Simulation summary

With PBEsol ΔSCF on r²SCAN+rVV10 geometries, we obtain for a C atom (bonded to 3 H and Si; C-Si 1.85 Å) of intact adsorbed SiMe2(NMe2)2 on dehydrated amorphous SiO2 with strained, exposed Si sites and 1.4 free OH/nm² (areal coverage of 0.69 per square nanometer) (remark: not checked against measurements; one small patch, and a learned potential made the glass; the surface is metastable, as it has a lower form) a C 1s core-level shift with respect to C bound to 3 H and Si in gaseous bis(dimethylamino)dimethylsilane of 1.11 eV.